Ga3AlP3As in Amm2
functional: PBE0@PBE
theoretical smallest direct gap: 2.734 eV

4H-SiC in P6$_{3}$mc, +2% biaxial strain parallel to (0001), zero out-of-plane strain
functional: LDA
theoretical smallest direct gap: 3.352 eV
expt.: unstrained SiC (3C, F-43m): smallest direct gap 6.0 eV (298 K)